ZrPtSb (space group Pnma); DFT-r2SCAN; resistivity times mean free path along worst axis 18.9 ×10⁻¹⁶ Ω m²
YBi2IrO8 (space group Cmmm); DFT-r2SCAN; resistivity times mean free path along worst axis 82.6 ×10⁻¹⁶ Ω m²
Y₃InSe₂ (space group Immm, no. 71); r2SCAN+rVV10; resistivity times mean free path along worst axis 46.1 ×10⁻¹⁶ Ω m²
MnPt₇Sb₂ (space group I4/mmm, no. 139); DFT-r2SCAN; resistivity times mean free path along worst axis 17.0 ×10⁻¹⁶ Ω m²
MgAg₂In (space group P4/mmm, no. 123); DFT-r2SCAN; resistivity times mean free path along worst axis 14.0 ×10⁻¹⁶ Ω m²
Ta₂W (space group I4/mmm, no. 139); DFT-r2SCAN; resistivity times mean free path along worst axis 9.80 ×10⁻¹⁶ Ω m²
PdCu₆Au (space group P-6m2, no. 187); DFT-r2SCAN; resistivity times mean free path along worst axis 11.1 ×10⁻¹⁶ Ω m²
La₂Pd₄AgSi₃ (space group P-4m2, no. 115); DFT-r2SCAN; resistivity times mean free path along worst axis 23.7 ×10⁻¹⁶ Ω m²
Zr₂PtSi₂ (space group C2/m, no. 12); DFT-r2SCAN; resistivity times mean free path along worst axis 25.1 ×10⁻¹⁶ Ω m²
LaYIn₂ (space group P4/mmm, no. 123); DFT-r2SCAN; resistivity times mean free path along worst axis 24.6 ×10⁻¹⁶ Ω m²
BaPt₂BiAs (space group P2₁/m, no. 11); DFT-r2SCAN; resistivity times mean free path along worst axis 34.5 ×10⁻¹⁶ Ω m²
Ba2Au4Zn3In (space group P-4m2); DFT-r2SCAN; resistivity times mean free path along worst axis 32.9 ×10⁻¹⁶ Ω m²